Calculated properties

compound  space group  case  method  remark  transition level above valence band (+1/0) [eV]  transition level below conduction band (+1/0) [eV]
NdCuS2  P21/c  Mn on Cu's site  HSE06 hybrid DFT  4f levels left out  1.89  0.17